DFT results

compound; space group; case; method; remark; result
titanium orthosilicate (TiSiO4); F-43m, no. 216; point defect V_Ti (q = 0), 24-atom cell, from the pure elements; r²SCAN; doubtful: it includes the strain energy of another functional's geometry; energy of formation 17.03 eV
CsTlClI; P4mm; (110) surface, 10.3 Å film; HSE06@PBE; -; electron affinity χ 1.90 eV